Simulation summary

formula	space group	method	mean distance from the Na site to its 2 nearest neighbours [Å]
Na₃ScY₂O₆	C2/m	r2SCAN	2.435
HgNa₂SiSSe₃	Cm	r2SCAN	2.858